## MgSn3Se4S2Cl2 (space group #164), temperature: 300
Boltzmann equation in r²SCAN+rVV10 results
orientation-averaged phonon thermal conductivity at 300 K from r²SCAN Boltzmann transport calculations: 6.66 W/m·K
lattice thermal conductivity along the least conductive direction at 300 K (BTE, r2SCAN): 0.64 W/m·K
ratio of the largest to the smallest principal lattice thermal conductivity at 300 K in r2SCAN with van der Waals interactions: 15.0
mean fractional phonon linewidth ⟨Γ/ω⟩ at T = 300 K from vdW-corrected r²SCAN: 2.2 %
off-diagonal fraction κ_OD/κ_L at 300 K (BTE, r2SCAN): 2.11 %